Computed values

Calculations on one impact of a neutral 50 eV Ar atom on hydroxylated monoclinic HfO2(-111), with 2.3 terminal OH, 2.3 bridging OH and 2.3 H2O per nm² (incident along the normal, aimed at a point 0.1 Å from the highest Hf atom, on a line that passes 1.78 Å from O 1.0 Å below the top and 0.10 Å from Hf 2.1 Å below the top, slab at 0 K, at the moment of the greatest force on the projectile) with r2SCAN molecular dynamics (remark: the pseudopotentials make the closest collision's repulsion too high; the total energy wasn't well conserved; one trajectory, not a mean) yield a projectile KE of 0.87 eV.